First-principles data

Pt5SbTe2 (I4/mmm), (001) surface; r2SCAN+D4; γ_surf: 0.35 J/m²